Computed values

Task: estimate the transition-state theory on HSE06-D3(BJ)//r²SCAN+rVV10 result for the reaction Ru(tmm)(CO)3 → Ru(tmm)(CO)2* + CO (Ru(tmm)(CO)3 = tricarbonyl(trimethylenemethane)ruthenium) at a full inhibitor layer of butanethiol (bound by BuSH + OH* → C4H9S* + H2O; 3.1 per nm²) on non-crystalline Ta2O5 with 4.7 surface OH groups per square nanometer (at a gas pressure of 10 Pa, in a 1.27 nm² simulation cell) (remark: not checked against measurements; from a constrained structure, not a true saddle; one patch of a glass that a learned potential made; the slab has a lower form; with estimated vibrations).
Answer: Arrhenius Ea of the reaction from the adsorbed state at 250 °C 1.83 eV, log10 k_fwd (k_fwd in s⁻¹, adsorbed reactant) at 250 °C -4.9, common logarithm of the rate coefficient for the reverse process (per second) at 250 °C 10.6 and log10 γ (γ = reaction probability per collision) at 250 °C -17.0

Q: What does transition-state theory on rev-vdW-DF2//r²SCAN+rVV10 give for the reaction O-H* + Ru(tmm)(CO)3 → O-Ru(CO)3(tmm·H)* (Ru(tmm)(CO)3 = tricarbonyl(trimethylenemethane)ruthenium) at a full inhibitor layer of 1,2,4-triazole (bound by triazole + OH* → C2H2N3* + H2O; 3.4 per nm²), less one molecule per cell, on non-crystalline SiO2 with 4.1 surface OH groups per square nanometer (at a gas pressure of 10 Pa, in a 1.45 nm² simulation cell) (remark: not checked against measurements; one patch of a glass that a learned potential made; the slab has a lower form; with estimated vibrations)?
A: The Arrhenius Ea of the reaction from the adsorbed state at 250 °C is 1.47 eV, the log10 k_fwd (k_fwd in s⁻¹, adsorbed reactant) at 250 °C is -1.4, the common logarithm of the rate coefficient for the reverse process (per second) at 250 °C is 3.5 and the base-10 logarithm of the per-site forward rate in s⁻¹ at 250 °C, assuming no reverse reaction is -10.0.

Task: estimate the transition-state theory on r²SCAN+rVV10 result for the reaction O-H* + HfCp(NMe2)3 → O-Hf(C5H5)(NMe2)2* + HNMe2 (HfCp(NMe2)3 = (cyclopentadienyl)tris(dimethylamido)hafnium) at a full inhibitor layer of 3-hexyne (bound by hexyne + H* → C6H11*; 2.5 per nm²), less one molecule per cell, on non-crystalline HfO2 with 6.7 surface OH groups per square nanometer (at a gas pressure of 10 Pa, in a 1.19 nm² simulation cell) (remark: not checked against measurements; one patch of a glass that a learned potential made; with estimated vibrations).
Answer: Arrhenius Ea of the reaction from the adsorbed state at 250 °C 0.66 eV, log10 A (s⁻¹), reaction from the adsorbed state, 250 °C 11.4, log10 k_fwd (k_fwd in s⁻¹, adsorbed reactant) at 250 °C 5.1 and log10 γ (γ = reaction probability per collision) at 250 °C -4.7

Q: What does transition-state theory on rev-vdW-DF2//r²SCAN+rVV10 give for the reaction [C2H4S2]H* + MoCl5 → [C2H4S2]MoCl4* + HCl at a full inhibitor layer of 1,2-ethanedithiol (bound by ethanedithiol + NH2* → C2H5S2* + NH3; 3.4 per nm²) on NH2/NH-terminated amorphous Si3N4 (4.3 NH2/nm², 4.3 NH/nm²) (at a gas pressure of 10 Pa, in a 1.16 nm² simulation cell) (remark: not checked against measurements; its edge-sharing tetrahedra may be unusually reactive; one patch of a glass that a learned potential made; the reference layer relaxed to a lower form; the slab has a lower form; with estimated vibrations)?
A: The Arrhenius Ea of the reaction from the adsorbed state at 400 °C is 0.73 eV, the log10 k_fwd (k_fwd in s⁻¹, adsorbed reactant) at 400 °C is 7.7, the common logarithm of the rate coefficient for the reverse process (per second) at 400 °C is 8.6 and the log10 γ (γ = reaction probability per collision) at 400 °C is -2.9.

Task: estimate the transition-state theory on HSE06-D3(BJ)//r²SCAN+rVV10 result for the reaction Si-H* + PCl3 → Si-Cl* + PHCl2 on silicon (100) surface, 2×1 dimer reconstruction, with one hydrogen atom on each dimer atom (at a gas pressure of 10 Pa, in a 1.18 nm² simulation cell) (remark: r2SCAN+rVV10 missed its lab check on sticking probabilities).
Answer: Arrhenius Ea of the reaction from the adsorbed state at 250 °C 1.32 eV, log10 k_fwd (k_fwd in s⁻¹, adsorbed reactant) at 250 °C -0.2, common logarithm of the rate coefficient for the reverse process (per second) at 250 °C -6.0 and log10 γ (γ = reaction probability per collision) at 250 °C -12.6

Task: estimate the transition-state theory on rev-vdW-DF2//r²SCAN+rVV10 result for the reaction [C4H11O3P]* + Ru(PhEt)(Et-chd) → [C4H11O3P]Ru(PhEt)* + Et-chd (Ru(PhEt)(Et-chd) = (1-ethyl-1,4-cyclohexadiene)(ethylbenzene)ruthenium) at a full inhibitor layer of butylphosphonic acid (bound by BuPO3H2 → PC4H10O3* + ½ H2; 5.7 per nm²), less one molecule per cell, on bare Ru(0001) (1.57 nm² cell, gas at 10 Pa) (remark: not checked against measurements; from a constrained structure, not a true saddle; the reference layer relaxed to a lower form; with estimated vibrations).
Answer: Arrhenius Ea of the reaction from the adsorbed state at 250 °C 4.82 eV, log10 k_fwd (k_fwd in s⁻¹, adsorbed reactant) at 250 °C -31.4 and log10 γ (γ = reaction probability per collision) at 250 °C -45.2

Q: What does transition-state theory on optB88-vdW//r²SCAN+rVV10 give for the reaction [C11H19O2]* + Mo(CO)6 → [C11H19O2]Mo(CO)5* + CO at a full inhibitor layer of 2,2,6,6-tetramethyl-3,5-heptanedione (enol) (bound by Hthd + OH* → C11H19O2* + H2O; 1.8 per nm²) on non-crystalline Al2O3 with 7.2 surface OH groups per square nanometer (at a gas pressure of 10 Pa, in a 1.11 nm² simulation cell) (remark: not checked against measurements; one patch of a glass that a learned potential made; the slab has a lower form; with estimated vibrations)?
A: The Arrhenius Ea of the reaction from the adsorbed state at 250 °C is 1.92 eV, the log10 k_fwd (k_fwd in s⁻¹, adsorbed reactant) at 250 °C is -6.3, the common logarithm of the rate coefficient for the reverse process (per second) at 250 °C is 6.7 and the log10 γ (γ = reaction probability per collision) at 250 °C is -18.6.

Q: What does transition-state theory on rev-vdW-DF2//r²SCAN+rVV10 give for the reaction HfCl4 → HfCl3* + Cl* at a full inhibitor layer of trimethoxy(phenyl)silane (bound by SiPh(OMe)3 → SiC9H13O3* + ½ H2; 1.3 per nm²), less one molecule per cell, on clean (110) surface of tungsten (at a gas pressure of 10 Pa, in a 1.48 nm² simulation cell) (remark: not checked against measurements; with estimated vibrations)?
A: The Arrhenius Ea of the reaction from the adsorbed state at 250 °C is 0.11 eV, the log10 k_fwd (k_fwd in s⁻¹, adsorbed reactant) at 250 °C is 12.1, the common logarithm of the rate coefficient for the reverse process (per second) at 250 °C is 11.7 and the base-10 logarithm of the per-site forward rate in s⁻¹ at 250 °C, assuming no reverse reaction is 4.1.